According to HSE06 hybrid DFT, monoclinic Cd$_{2}$MgO$_{3}$SZn (Pm) has a mean atomic volume of 15.8 Å³/atom. At the DFT (PBEsol) level, brownmillerite Sr2In2O5 (Ima2) (+1.6% uniaxial strain along [100], other dimensions held) (remark: doubtful) shows a low-frequency dielectric constant of 14.8.